{"compound": "Al4PAs2Sb", "space_group": "I-4", "method": "GGA-PBEsol", "elastic constant C33 [GPa]": 103.2, "elastic constant C44 [GPa]": 48.55, "highest zone-centre vibration of the computed cell [cm⁻¹]": 390.2, "Poisson's ratio (Hill average)": 0.272, "Vickers hardness (empirical estimate) [GPa]": 5.679, "longitudinal speed of sound in a polycrystal [km/s]": 5.769}
{"compound": "Mg3HgRhNi", "space_group": "C2, No. 5", "method": "PET-OMat-S (machine-learned potential)", "transverse speed of sound in a polycrystal [km/s]": 1.994, "elastic Debye temperature [K]": 251.2}
{"compound": "MnGe2SeTe2", "space_group": "P3m1", "method": "r2SCAN+rVV10", "remark": "not the ground state", "lowest optical phonon at the zone centre (negative if imaginary) [cm⁻¹]": 46.93}
{"compound": "BiGaSe3", "space_group": "R3m", "method": "rVV10", "formation energy [eV per atom]": -0.35}
{"compound": "V2AgPd5", "space_group": "I4/mmm, No. 139", "system": "at the lattice parameters of V2NiPd5", "method": "SevenNet-l3i5 (machine-learned potential)", "lowest optical phonon at the zone centre (negative if imaginary) [cm⁻¹]": -47.22}
{"compound": "Ga2AlPAs2", "space_group": "Cm", "method": "SOGGA11", "volume [Å³ per atom]": 22.0}
{"compound": "zinc sulfide", "space_group": "P63mc, No. 186", "system": "at 10 gigapascals", "method": "GGA-PBEsol", "lowest optical phonon at the zone centre (negative if imaginary) [cm⁻¹]": 18.49, "mean electronic relative permittivity": 6.112, "long-wavelength refractive index (mean over directions)": 2.472, "birefringence (extraordinary less ordinary index)": 0.005, "experiment": "ZnS (phase not stated) at ambient pressure: electronic permittivity 5.13, refractive index 2.356 (298 K); ZnS (wurtzite, P63mc) at ambient pressure: size of the birefringence 0.004 (single crystal, at 1400 nm)"}
{"compound": "Ba2SeS2", "space_group": "Cmc21, No. 36", "method": "r2SCAN+D4", "static dielectric constant": 17.5}